substitutional C on the Si site with added H near the SiO2/4H-SiC{0001} interface (4H-SiC(0001) Si-face/SiO2, interface no. 1, 5.8 Å on the semiconductor side) was studied in r2SCAN (remark: one site in one model; the passivant doesn't stay bonded at the defect; not checked against measurements), where its binding energy (positive if bound) relative to interstitial H 7.0 Å into the 4H-SiC (Fermi level at the VBM of 4H-SiC) equals 1.81 eV and its binding energy (positive if bound) relative to interstitial H 7.0 Å into the 4H-SiC (Fermi level at mid-gap of 4H-SiC) equals 1.99 eV. the C54 TiSi2(001) / 6.8 S atoms per nm² / C54 TiSi2(001) junction (listed from the bottom up, close-packed rows parallel, with a the shortest axis and c the longest) was studied in r2SCAN (remark: this method missed its lab check; an idealized interface; the parted faces rebuild; it has moments that may be an artifact; a lower structure may exist), where its W_sep at the weakest cut equals 1.03 J/m^2. A Ga atom (bonded to 6 O; to 5 O without the defect; 3.72 Å from the defect) at an O vacancy holding one H (charge +1; as H on metal; the missing O was bonded to 1 In and 2 Ga; nearest metals Ga at 1.7 Å, In at 2.0 Å, Ga at 2.8 Å, Ga at 2.9 Å and Ga at 3.3 Å) in amorphous oxide with a metal composition of In:Ga:Zn = 2:3:1 was studied in LAK on r²SCAN geometries (remark: such values missed their lab check; a learned potential made the glass), where its ⁷¹Ga quadrupole coupling constant (C_Q) equals -15.7 MHz. The Pt_{Si} defect in zinc-blende SiGe in F-43m (ordered-alloy cell, N↑ − N↓ equivalent to 1 μB with defect charge +1 and 2 μB with defect charge 0) was studied in r2SCAN (remark: the same atoms are lower as another defect; the spin is unsure; this method missed its lab check), where its (+/0) CTL above the VBM equals 0.23 eV and its (+/0) CTL below the CBM equals 0.54 eV. Within HSE06, the B_{Ga} defect in beta-Ga2O3 in C2/m (Wyckoff letter i, multiplicity 4, bonded to 4 O, mean bond length 1.85 Å) is found to have a zero-phonon line (ZPL) for electron capture at q = +1 of 3.34 eV, a Franck–Condon shift for electron capture at charge +1 of 1.98 eV, an average phonon energy for electron capture in charge state +1 of 47 meV, a S (Huang–Rhys, lower bound) for e⁻ capture at q = +1 of 42.2, a classical barrier for nonradiative electron capture in the +1 charge state of 0.23 eV and a luminescence band maximum for radiative capture of an electron by the defect with charge +1 of 1.36 eV. a free pair of neutral arsenic and lanthanum atoms (lowest state found, referenced to the free atoms) was studied in scalar-relativistic LDA (remark: not checked against measurements), where its interaction energy ΔE_int at 0.7 Å equals 872.7 eV, its interaction energy ΔE_int at 0.8 Å equals 522.4 eV, its interaction energy ΔE_int at 0.9 Å equals 323.6 eV, its interaction energy ΔE_int at 1 Å equals 209.5 eV, its interaction energy ΔE_int at 1.1 Å equals 139.3 eV and its interaction energy ΔE_int at 1.2 Å equals 93.29 eV. S-site O in free-standing 1T-ZrS2 single layer was studied in r²SCAN+rVV10, where its charge state with the lowest formation energy at midgap E_F equals 0.00 e. Within LAK on r²SCAN geometries, an O atom (neighbours Ga at 1.82 Å (which has 4 O), Ga at 1.84 Å (4 O), Zn at 2.05 Å (6 O); 2.88 Å from the defect) at an O vacancy (charge 0; the missing O was bonded to 2 Ga and 1 Zn; nearest metals Ga at 1.1 Å, Zn at 2.1 Å, Ga at 2.8 Å, Ga at 3.0 Å and Ga at 3.2 Å) in InGaZnO4 in the amorphous phase (remark: such values missed their lab check; a learned potential made the glass; the sign means little, as η is near 1) is found to have a C_Q(¹⁷O) of 5.23 MHz and an EFG asymmetry parameter η of 0.92. a free-standing (101) film of 8 cation layers cut from polar orthorhombic (Pca21) ZrO2 (polar axis c, at +3% biaxial strain, with 1 × (OH⁻ added on the positive face and H⁺ added on the negative face) per 39 Å² cell) was studied in one-shot HSE06 on r²SCAN+rVV10 orbitals and geometries (remark: not checked against measurements; sensitive to the arrangement of H; the k-mesh can miss a band edge), where its ionisation energy of the positively polarised face equals 7.79 eV, its ionization energy (IE) at the face with negative polarization charge equals 6.23 eV, its electron affinity (EA) on the face with positive polarisation charge equals 3.11 eV, its E_ea (negatively polarised face) equals 1.55 eV and its theoretical band gap E_g (counting any surface states) equals 4.7 eV. The reaction PH3(g) → PH2* + H* (dissociative adsorption) at the two atoms of one dimer (bare Si and bare Si) on clean Si(001)-(2×1) with a subsurface Ga atom under the reaction site (2.36 nm² slab cell) was studied in RPBE//r²SCAN+rVV10 (remark: not checked against measurements; the adsorbed state is at another site), where its adsorption energy before reaction, E(adsorbed) − E(separated) equals -0.71 eV. the gas-phase dissociative electron attachment e⁻ + tBuOH → CH3C(CH2)(CH3)OH⁻ + H (parent molecule: tert-butanol) was studied in r²SCAN-D4//ωB97X-D3(BJ) (remark: not checked against measurements), where its thermodynamic threshold (T = 0 K) equals 3.66 eV. cleavage of the CF2CFCF2–F bond in gas-phase C3F6 (parent molecule: hexafluoropropene) was studied in PBE0-D3(BJ)//ωB97X-D3(BJ) (remark: not checked against measurements), where its bond dissociation energy at 0 K equals 4.80 eV. the N-doped asymmetric Σ75 (3 -4 0)/(2 -11 10) grain boundary (52.2°) in CsCl-type NiAl (lowest-lying configuration found, 3.25 solute atoms nm⁻²) was studied in LAK + Landauer transport (remark: the same calculation in r2SCAN missed its lab check on pure metals' clean boundaries; may depend on the cell's size; may not be converged), where its specific resistance equals 1.07 fΩ m², its R̄ (incident from (3 -4 0) grain) equals 52.3 %, its R̄ (incident from (2 -11 10) grain) equals 52.8 % and its Landauer–Büttiker conductance per unit area equals 0.4888 ×10¹⁵ S/m². the otherwise clean, siloxane-terminated (0001) surface of α-quartz SiO2 at an adsorbed HBr coverage of 7.0 nm⁻² (lateral cell area of 1.44 nm²) was studied in r²SCAN+rVV10 (remark: a rebuilt layer, which a real surface needn't reach), where its mean net atomic charge (Bader) before modification, surface Si that gains 1 added Br neighbors equals 3.35 e, its mean net atomic charge (Bader) after modification, surface Si with 1 added Br neighbors equals 3.24 e, its initial mean bond distance to back-bonded O neighbors, intact bonds, for surface Si that takes up 1 added Br equals 1.605 Å and its mean bond distance from surface Si carrying 1 added Br to its back-bonded O neighbours, intact bonds, after modification equals 1.616 Å. A surface Mo atom (bonded to 2 O and 10 Mo, and to Zn of the adsorbate; 1.1 Å below the adsorbate-free surface's top heavy atom) beside reacted ZnEt2 (split into C2H5Zn (on Mo) and C2H5 (on Mo)) on Mo(110)-(2×1) with 0.5 ML of O in threefold hollow sites (adsorption density 0.89 nm⁻²) was studied in PBEsol ΔSCF on r²SCAN+rVV10 geometries (remark: its lab check passed, but had no case like this; other products may be lower), where its binding energy of the Mo 3d5/2 photoemission line (zero at the Fermi level, calibrated using one measured line) equals 228.18 eV and its Mo 3d5/2 chemical shift referenced to the substrate's own Mo 3d5/2 line equals 0.28 eV. Within r²SCAN on HSE06 geometries, a vacancy of N next to interstitial H in wurtzite AlN in P63mc (charge -1, spin 1/2, about C1 symmetry) is found to have a total aluminum spin population of 0.68 electrons, a total hydrogen spin population of 0.04 electrons and a total nitrogen spin population of 0.28 electrons. the gas-phase reaction InMe2(NHEt) → InHMe2 + HN=CHMe was studied in PBE0-D3(BJ), where its modulus of the imaginary harmonic frequency of the transition structure equals 705 cm^-1, its transition-state C-H bond length (bond being broken) equals 1.697 Å, its transition-state In-N bond length (bond being broken) equals 2.292 Å and its forming In-H bond length in the transition state equals 1.903 Å. A surface O atom (bonded to 3 Al, and to Hf of the adsorbate; level with the adsorbate-free surface's top heavy atom; one of 3 alike) beside reacted HfI4 (split into HfI3 (on Al and O) and I (on Al)) on bare α-Al2O3(0001) (coverage 0.73 per nm²) was studied in r²SCAN+rVV10 (remark: other products may be lower), where its shortest O-Al bond distance equals 1.82 Å, its longest O–Al bond equals 2.18 Å and its bond length between surface O and adsorbate Hf equals 2.04 Å. Within B2GP-PLYP-D3(BJ)//ωB97X-D3(BJ), the gas-phase dissociative ionization e⁻ + CoCp(N2) → CoCp⁺ + N2 + 2 e⁻ (remark: not checked against measurements) is found to have a thermodynamic threshold (T = 0 K) of 8.25 eV. Within scalar-relativistic r²SCAN, a free pair of neutral fluorine and osmium atoms (lowest state found, classical two-body scattering using the repulsive portion of V(R), COM collision energy) (remark: not checked against measurements) is found to have an elastic momentum-transfer cross section Q_m at 100 eV of 2.95 Å², an elastic momentum-transfer cross section Q_m at 300 eV of 1.84 Å², an elastic momentum-transfer cross section Q_m at 1000 eV of 0.989 Å² and an elastic momentum-transfer cross section Q_m at 3000 eV of 0.490 Å². the anatase polymorph of TiO2 with 1 O-site vacancy and substitution of 2 Ti by Lu per 16 formula units (most stable of the configurations tested, unstressed, P1 space group, axes in the ideal anatase setting with a ≤ b) was studied in PBEsol (remark: the same calculation in PBEsol on the r2SCAN+rVV10 structure missed its lab check), where its high-frequency dielectric constant along a equals 6.17, its high-frequency relative permittivity ε_∞ in the b direction equals 5.90 and its clamped-ion dielectric constant in the c direction equals 5.62. the surface reaction MoO2(NH3)Br(ads) → MoO2(NH2)Br(ads) + H(ads) on the Mo/N-terminated (001) plane of β-Mo2N was studied in r²SCAN+rVV10//rev-vdW-DF2 (remark: this method puts whole depositions too far uphill), where its ΔE of reaction with adsorbates at infinite separation equals -1.17 eV. The reaction H* + H* → H2(g) (recombinative desorption) with one atom from each of two neighbouring top atoms that aren't dimerised (GeH-H and GeH-H) on H-covered Ge(001)-2×1, strained by −3.0% in its plane (2.41 nm² cell) was studied in RPBE//r²SCAN+rVV10 (remark: r2SCAN+rVV10 missed its lab check on barriers; a lower path may exist), where its activation barrier equals 1.88 eV and its E_a,rev (from adsorbed products) equals 2.24 eV. Within LC-ωPBE-D3(BJ)/SMD//B3LYP-D4, the aqueous hydrolysis of the Si-N bond of Si(NH2)3-NH2 (Si3N4 cluster model) assisted by F⁻ (3 additional explicit water molecules, 1 M etchant, associative pathway, not the lowest path found) (remark: this method missed its lab check; ωB97M-V's Si-N barriers are far below those from measured etch rates) is found to have an overall free-energy barrier ΔG‡ (25 °C, largest climb from the reactants or any earlier minimum) of 98.4 kJ/mol. the aqueous conversion of [Ga(C4H3O6)(H2O)3] (octahedral, singlet, ligand bound by 1 alcohol O and 2 carboxyl O, protonated at alcohol O) to [Ga(C4H4O6)(OH)(H2O)2] (octahedral, singlet, ligand bound by 1 alcohol OH and 2 carboxyl O, protonated at alcohol O and coordinated alcohol O) (balanced by liquid water; ligand, in any protonation state: L-tartrate) was studied in r²SCAN-D4/SMD//B3LYP-D4 with no outer waters (remark: not checked against measurements), where its standard Gibbs energy change (ΔG°, 25 °C) equals 9.1 kJ/mol. Within HSE06+rVV10 on r²SCAN+rVV10 geometries, a single Zn atom on free-standing graphene with a divacancy, 4 rim atoms replaced by N and O in turn (remark: not checked against measurements; leaving the opening costs more) is found to have a barrier to cross the sheet from its most stable binding site of 0.67 eV. Ca-substituted perovskite SrHfO3 (6 Ca on Sr sites per 8 formula units) (1 SQS cell, unstressed, sp. gr. P21/m, a_pc ≤ b_pc ≤ c_pc) was studied in r²SCAN+rVV10 (remark: not checked against measurements), where its lattice parameter a equals 3.997 Å, its b-axis length equals 4.003 Å, its cell length c equals 4.010 Å, its volume per formula unit equals 64.15 Å3, its mean angle subtended at a shared anion by adjacent octahedral cations equals 148.6 ° and its largest departure of a unit-cell angle from 90° equals 1.4 °. Within PBE0-D3(BJ)//ωB97X-D3(BJ), the reaction WO(NH2)(g) + e⁻ → W(NH2)(g) + O⁻(g) (remark: not checked against measurements; a ground state's spin is unsure) is found to have a thermodynamic threshold (T = 0 K) of 6.07 eV. An H atom (of a hydroxyl; nearest O at 0.996 and 1.70 Å; its O has Zn at 1.95 Å (which has 4 O), Zn at 2.13 Å (4 O), In at 2.22 Å (6 O)) at interstitial H (charge -1; as a hydroxyl; nearest metals Zn at 2.3 Å, Zn at 2.4 Å, In at 2.5 Å, Ga at 2.6 Å and Ga at 2.8 Å) in amorphous oxide with a metal composition of In:Ga:Zn = 1:1:2 was studied in r2SCAN (remark: such values missed their lab check, which had only other elements; a learned potential made the glass; it may ionize in a larger cell; metals trap two of the electrons, and in HSE06 such forms are almost never as stable as charge +1), where its ²H quadrupolar coupling constant (C_Q) equals 0.199 MHz and its EFG asymmetry parameter η equals 0.06. the homogeneous gas reaction WO2Cl2 + SiH4 → W(SiH3O)(OH)Cl2 (addition route) was studied in transition-state theory with Eckart tunneling on PBE0-D3(BJ)//ωB97X-D3(BJ) (remark: not checked against measurements; needs a change of spin, so may be far slower; may be far slower at low pressure; a path in another spin may be far faster; strong spin-orbit coupling is left out), where its log10 of the high-pressure-limit rate constant (cm³ molecule⁻¹ s⁻¹) for the singlet pathway at 100 °C equals -39.9, its log10 of the high-pressure-limit rate constant (cm³ molecule⁻¹ s⁻¹) for the singlet pathway at 200 °C equals -34.4, its log10 of the high-pressure-limit rate constant (cm³ molecule⁻¹ s⁻¹) for the singlet pathway at 300 °C equals -30.8 and its log10 of the high-pressure-limit rate constant (cm³ molecule⁻¹ s⁻¹) for the singlet pathway at 400 °C equals -28.2. Within PBE0-D3(BJ)//ωB97X-D3(BJ), gaseous FeI2(CO)3 (name: tricarbonyldiiodoiron) (remark: not checked against measurements; a ground state's spin is unsure; lacks the spin-orbit correction) is found to have an IP_ad (cation rearranges during geometry optimization) of 8.62 eV. A surface Zn atom (bonded to 3 O, and to O of the adsorbate; 1.3 Å below the adsorbate-free surface's top heavy atom) beside reacted acetic acid (split into C2H3O2 (on Zn) and H (on O)) on hydroxylated wurtzite ZnO(0001), with 5.6 bridging OH per nm² (coverage 0.92 per nm²) was studied in r²SCAN ΔSCF on r²SCAN+rVV10 geometries (remark: the slab has an unscreened polarization field; the slab's own field lowers the top's lines by roughly 0.2 eV against the substrate's; its calibration, in a metal, may not carry over; other products may be lower), where its binding energy E_b of the zinc 2p3/2 level with respect to the vacuum level of the surface without adsorbates (calibrated to one measured line) equals 1024.19 eV.